| Formula | Space group | Method | Total magnetic moment per atom [μB/atom] |
|---|---|---|---|
| CaWO4 | I41/amd | r²SCAN+rVV10 | 0.00 |
| TiRh5Ir4 | R-3m | r²SCAN | 0.00 |
| lithium tetrahydroberyllate | No. 227 | r²SCAN+D3 | 0.00 |
| Na2HgO2 | I4/mmm | r²SCAN+rVV10 | 0.00 |
| BaIr₂ | No. 227 | r²SCAN+rVV10 | 0.17 |
| La₂InAl₂Sn | No. 44 | r²SCAN | 0.00 |
| Pb₂Al₂Te₅ | No. 164 | r²SCAN+rVV10 | 0.00 |
| Y₅Ge₃ | No. 193 | GGA-PBE | 0.00 |